We ran DFT-r2SCAN on cleavage through a sheet of Ag on Cu sites in the (100) plane of Cu in Fm-3m (3.92 Ag per nm² or 1 per 4 primitive cells of the plane, neutral cell, cut between atomic planes 1.79 Å apart) (remark: not checked against measurements) and found that its change in work of separation per Ag solute atom vs. the undoped crystal, without surface relaxation is -0.52 eV, its theoretical cohesive strength for rigid-block separation is 21.4 GPa and its change in peak cohesive stress (σ_max − σ_max,pure)/σ_max,pure is -8.9 %.